Computed values

Crystal	Symmetry	System	Functional	Remark	Result
CdO	P4/nmm	-	rev-vdW-DF2	doubtful	DOS near EF (about ±0.2 eV) 0.132 states/eV per atom
La2IrFeO6	P21/c	-	PBE+U	-	mean atomic volume 12.7 Å^3/atom
smithsonite (zinc(II) carbonate)	-	+1.6% (0001) biaxial strain	LDA	-	electron band mass 0.66 m_e
Sc₂AlGaO₆	R3	-	PET-OMat-S (machine-learned potential)	-	C44 90.15 GPa; νH 0.301; longitudinal sound velocity vl (polycrystalline) 8.304 km/s; polycrystalline transverse sound velocity 4.427 km/s; Debye temperature from elastic constants 669.3 K